Computed values

Fm-3m NaBr(100) on Fm-3m LaN(100) | r²SCAN+rVV10 with HSE06 band edges | valence band offset E_v(NaBr) − E_v(LaN) -3.47 eV | conduction band offset E_c(NaBr) − E_c(LaN) 1.22 eV
P63/mmc WSe2(0001) on R-3m B(10-11) | r²SCAN+rVV10 with HSE06 band edges | valence band offset E_v(WSe₂) − E_v(B) -0.138 eV | conduction band offset E_c(WSe₂) − E_c(B) -0.776 eV
IrP₃(100) covered by cubic C(100) | r²SCAN+rVV10 with HSE06 band edges | valence band offset E_v(C) − E_v(IrP₃) -1.68 eV | conduction band offset E_c(C) − E_c(IrP₃) 2.93 eV
Ag₂ZnSiS₄(010) covered by BiI₃(0001) | r²SCAN+rVV10 with HSE06 band edges | valence band offset E_v(BiI₃) − E_v(Ag₂ZnSiS₄) -0.304 eV | conduction band offset E_c(BiI₃) − E_c(Ag₂ZnSiS₄) -1.28 eV